Task: estimate the r2SCAN+rVV10 result for a C atom (in C4H11GaN2; bonded to 2 H and N) of the adsorbed product of the step O-Ga(NMe2)2* + H → O-Ga(NMe2)(NMeCH2)* + H2 (earlier: Ga(NMe2)3 monomer binds at O-H and loses NMe2 as HNMe2) on SiO2(101) (α-cristobalite, single SiOH: 4.9 nm⁻²) (θ = 0.61 nm⁻²) (remark: the product may have lower forms).
Answer: shortest C–H bond 1.08 Å, largest bond length d(C–H) 1.09 Å, d(C–N) 1.38 Å and vertical position with respect to the top non-H surface atom prior to adsorption 1.5 Å

Task: estimate the r2SCAN+rVV10 result for a C atom (in C8H25HfN4; bonded to 3 H and N; one of 8 alike) of reacted Hf(NMe2)4 (split into C6H18HfN3 (on O) and C2H7N (with H from the slab, with no bond to the surface)) on AlN(10-10), with one OH on each top Al and one H on each top N (coverage 1.08 per nm²) (remark: the surface is metastable, as it has a lower form; other products may be lower).
Answer: shortest C–H bond 1.09 Å, largest bond length d(C–H) 1.10 Å, d(C–N) 1.45 Å and vertical position with respect to the top non-H surface atom prior to adsorption 4.4 Å

Q: What does r2SCAN+rVV10 give for a C atom (bonded to 3 H and Hf, and to 3 Mo of the surface) of intact adsorbed Hf(MeCp)2Me(OMe) on bare Mo(110) slab (θ = 0.65 nm⁻²) (remark: partly dissociated, with a bond stretched by over 18%; at best metastable, as a reacted form is lower)?
A: The shortest C–H bond is 1.12 Å, the largest bond length d(C–H) is 1.16 Å, the d(C–Hf) is 2.74 Å, the shortest C–Mo_surf bond distance is 2.33 Å, the maximum bond length r_max(C–Mo_surf) is 2.46 Å and the vertical position with respect to the top non-H surface atom prior to adsorption is 1.8 Å.

Task: estimate the r2SCAN+rVV10 result for a C atom (in C2H5Al; bonded to 2 H and Al, and to 2 Ta of the surface) of reacted AlMe2Cl (split into C2H5Al (on Ta), H (on Ta) and Cl (on Ta)) on bare Ta(110) (coverage 0.81 per nm²) (remark: other products may be lower).
Answer: shortest C–H bond 1.09 Å, largest bond length d(C–H) 1.14 Å, d(C–Al) 2.21 Å, shortest C–Ta_surf bond distance 2.12 Å, maximum bond length r_max(C–Ta_surf) 2.41 Å and vertical position with respect to the top non-H surface atom prior to adsorption 1.8 Å